Computed values

Q: What does DFT (r2SCAN) give for InPd4Se8 (F-43m, #216)?
A: The density of states at the Fermi level is 0.69 per eV per atom.

Q: What does DFT (r2SCAN) give for GaNi6V3 (P2_1/m, #11)?
A: The density of states at the Fermi level is 0.79 per eV per atom.

Q: What does DFT (r2SCAN) give for AlZnSr2 (P2_1/m, #11)?
A: The density of states at the Fermi level is 0.54 per eV per atom.

Task: estimate the DFT (r2SCAN) result for CoNi2Zn (Cmmm).
Answer: density of states at the Fermi level 0.66 per eV per atom

Task: estimate the DFT (r2SCAN) result for La2Ni2Pt5In (P4/mbm).
Answer: density of states at the Fermi level 0.70 per eV per atom

Q: What does DFT (r2SCAN) give for PrRuSi2 (P21/m)?
A: The density of states at the Fermi level is 0.39 per eV per atom.

Task: estimate the DFT (r2SCAN) result for AgPd2Sr (R-3m, #166).
Answer: density of states at the Fermi level 0.30 per eV per atom

Q: What does DFT (r2SCAN) give for Ga2AuNi2 (P4/mbm, #127)?
A: The density of states at the Fermi level is 0.40 per eV per atom.

Q: What does DFT (r2SCAN) give for Zr11Sb18 (I-42d, #122)?
A: The density of states at the Fermi level is 0.30 per eV per atom.

Q: What does DFT (r2SCAN) give for SnRhLa (C2/m, #12)?
A: The density of states at the Fermi level is 0.33 per eV per atom.

Q: What does DFT (r2SCAN) give for FeMnTaHf (F-43m, #216)?
A: The density of states at the Fermi level is 0.21 per eV per atom.

Q: What does DFT (r2SCAN) give for Sr7Ru4O19 (C2/m)?
A: The density of states at the Fermi level is 0.41 per eV per atom.

Task: estimate the DFT (r2SCAN) result for Ni7Pr2P4 (Pmn2_1, #31).
Answer: density of states at the Fermi level 0.53 per eV per atom

Task: estimate the DFT (r2SCAN) result for Zr2FeGa3 (P63/mmc).
Answer: density of states at the Fermi level 0.50 per eV per atom

Task: estimate the DFT (r2SCAN) result for Pd6GeSb2 (P-62m, #189).
Answer: density of states at the Fermi level 0.48 per eV per atom

Task: estimate the DFT (r2SCAN) result for AuScY (P-62m, #189).
Answer: density of states at the Fermi level 0.54 per eV per atom

Q: What does DFT (r2SCAN) give for MgPdAl (Imma)?
A: The density of states at the Fermi level is 0.28 per eV per atom.

Q: What does r2SCAN+rVV10 give for PbTlGeTe3 (P2_1/m, #11)?
A: The density of states at the Fermi level is 0.15 per eV per atom.

Task: estimate the DFT (r2SCAN) result for ZnIr2Mg2 (P4/mbm, #127).
Answer: density of states at the Fermi level 0.50 per eV per atom

Task: estimate the DFT (r2SCAN) result for PtNiSrGe2 (I-4m2, #119).
Answer: density of states at the Fermi level 0.59 per eV per atom

Task: estimate the DFT (r2SCAN) result for Cu4Ce2LaSi4 (Immm, #71).
Answer: density of states at the Fermi level 0.62 per eV per atom

Q: What does r2SCAN+rVV10 give for InYLa2N (P4/mmm, #123)?
A: The density of states at the Fermi level is 0.42 per eV per atom.

Task: estimate the DFT (r2SCAN) result for Zn2Rh3La (P6/mmm, #191).
Answer: density of states at the Fermi level 0.50 per eV per atom

Task: estimate the DFT (r2SCAN) result for FeCo3Ir4 (I4/mmm).
Answer: density of states at the Fermi level 0.95 per eV per atom

Task: estimate the DFT (r2SCAN) result for PtPdIr (C2/m, #12).
Answer: density of states at the Fermi level 1.19 per eV per atom

Q: What does DFT (r2SCAN) give for Al2Zn7Ag2 (C2/m, #12)?
A: The density of states at the Fermi level is 0.23 per eV per atom.

Q: What does DFT (r2SCAN) give for Ru2Mg5Ce (P4_2/ncm, #138)?
A: The density of states at the Fermi level is 0.35 per eV per atom.

Q: What does DFT (r2SCAN) give for Fe (P6_3/mmc, #194)?
A: The density of states at the Fermi level is 0.76 per eV per atom.

Q: What does DFT (r2SCAN) give for Sr2Pd6Sb (C2/m)?
A: The density of states at the Fermi level is 0.51 per eV per atom.

Task: estimate the DFT (r2SCAN) result for ZnRuCoNb (F-43m, #216).
Answer: density of states at the Fermi level 0.20 per eV per atom

Task: estimate the DFT (r2SCAN) result for Ir2CaSrN2 (P-4m2, #115).
Answer: density of states at the Fermi level 0.26 per eV per atom

Q: What does r2SCAN+U give for AgMn3C4O12 (R32, #155)?
A: The density of states at the Fermi level is 0.27 per eV per atom.